1. GaAlN2 [R3m], (11-20) surface, 9.4 Å film: CHGNet 0.3.0 (machine-learned potential) surface energy γ 1.33 J/m²
2. GaInO3 [R-3], (0001) surface, 9.4 Å film: MACE-MPA-0+D3(BJ) (machine-learned potential) surface energy γ 1.51 J/m²
3. CSi₃ [R3m], (11-20) facet, 8.3 Å thick: PET-OMAD-S (machine-learned potential) surface energy γ 0.99 J/m²
4. WP [I41md], (100) surface, 8.0 Å film: r2SCAN (remark: doubtful: it includes the strain energy of another functional's geometry) surface energy γ 2.40 J/m²
5. GeSi₂N₄ [P2₁/m], (010) facet, 7.5 Å thick: PET-MAD-S 1.6 (machine-learned potential) surface energy γ 2.74 J/m²
6. Cd₃S₂Se [P3m1], (11-20) facet, 6.4 Å thick: rev-vdW-DF2 (remark: doubtful: it includes the strain energy of another functional's geometry) surface energy γ 0.48 J/m²
7. CoAl [R-3m], (10-10) surface, 4.7 Å film: SevenNet-0 (machine-learned potential) surface energy γ 1.73 J/m²
8. hcp metallic silver, (10-10) facet, 9.9 Å thick: WC (remark: doubtful: it includes the strain energy of another functional's geometry) surface energy γ 1.01 J/m²; vs experiment: Ag (Fm-3m): mean surface energy = 1.14 J/m²
9. α-quartz germanium oxide [P3₂21], (0001) facet, 5.7 Å thick: PBE+D3(BJ) surface energy γ 1.73 J/m²
10. Ni₄ZrAs₂ [P4₂/mnm], (001) facet, 5.6 Å thick: LDA (remark: doubtful: it includes the strain energy of another functional's geometry) surface energy γ 2.14 J/m²
11. zinc-blende boron monoarsenide, (110) facet, 20.4 Å thick: PBE surface energy γ 1.46 J/m²
12. zinc orthosilicate [Pbam], (010) facet, 4.7 Å thick: SevenNet-0 (machine-learned potential) surface energy γ 0.86 J/m²
13. TiS [P-6m2], (11-20) surface, 11.3 Å film: LDA (remark: doubtful: it includes the strain energy of another functional's geometry) surface energy γ 2.13 J/m²
14. SnPbAg [Fmmm], (110) facet, 9.9 Å thick: LDA (remark: doubtful: it includes the strain energy of another functional's geometry) surface energy γ 0.68 J/m²
15. AlNiMn [P6₃/mmc], (11-20) facet, 8.3 Å thick: SevenNet-l3i5 (machine-learned potential) surface energy γ 1.84 J/m²
16. B2 AuMg [Pm-3m], (110) facet, 16.1 Å thick: LDA (remark: doubtful: it includes the strain energy of another functional's geometry) surface energy γ 1.05 J/m²
17. Ni₂CoFe₂ [I4mm], (110) facet, 6.9 Å thick: MEAM (force field) surface energy γ 2.09 J/m²
18. WTa [Cmmm], (010) facet, 11.5 Å thick: PBE surface energy γ 2.72 J/m²
19. HgZnSeTe [R3m], (11-20) facet, 4.4 Å thick: PET-OMAD-S (machine-learned potential) surface energy γ 0.14 J/m²
20. InGaN2 [P3m1], (11-20) surface, 5.1 Å film: PET-OMAD-S+D3(BJ) (machine-learned potential) surface energy γ 1.83 J/m²
21. Cu2PdSn [P21/m], (010) surface, 6.6 Å film: PBEsol surface energy γ 1.17 J/m²
22. MoWTa [Amm2], (010) facet, 6.8 Å thick: WC (remark: doubtful: it includes the strain energy of another functional's geometry) surface energy γ 3.45 J/m²
23. Ag₃Au [C2/m], (001) facet, 4.9 Å thick: LDA surface energy γ 1.31 J/m²
24. SrTiNi2Sb2 [R3m], (11-20) surface, 4.3 Å film: MACE-MPA-0 (machine-learned potential) surface energy γ 0.99 J/m²